## orthorhombic TaW₅ (Cmmm)
MS1 results
remark: doubtful: it includes the strain energy of another functional's geometry
energy of formation: -0.1 eV/atom